the reaction CH3CHCH* → CH3CCH* + H* on Rh(100) by optB88-vdW//rev-vdW-DF2 (remark: the same calculation in rev-vdW-DF2 missed its lab check) -> activation barrier from the adsorbed reactant 0.10 eV
N2H4* → NH2NH* + H* step on the (10-15) facet of Ru precovered with 2.2 TMM per nm², 1.35 nm² cell, tmm: trimethylenemethane by rev-vdW-DF2 (remark: this method missed its lab check on clean surfaces' barriers; the layer rearranges into a lower form than its reference; the layer has a lower arrangement that the search missed; counts from the reactant's rearranged layer; the search may have missed a lower arrangement of the layer) -> activation barrier from the adsorbed reactant 0.60 eV, reverse activation barrier from the separately adsorbed products 1.13 eV